Computed values

[LAK on r2SCAN geometries] SiGe (F-43m) with 6.25% of the Ge atoms replaced by Zn (1.5×10²¹ cm⁻³), ordered alloy, neutral dopants in a periodic supercell, undoped r2SCAN lattice parameters, without SOC (remark: not checked against measurements): dopant scattering potential for holes (rms matrix element times cell volume, between states 0.80 Å⁻¹ apart and 0.36 eV from the band edge) = 170 eV Å³
[LAK on r2SCAN geometries] BP (F-43m) with Be on 1.56% of the B sites (6.7×10²⁰ cm⁻³), periodic array of neutral dopants, at the undoped r2SCAN lattice, no spin-orbit coupling (remark: not checked against measurements): dopant scattering potential for holes (rms matrix element times cell volume, between states 0.60 Å⁻¹ apart and 0.33 eV from the band edge) = 30 eV Å³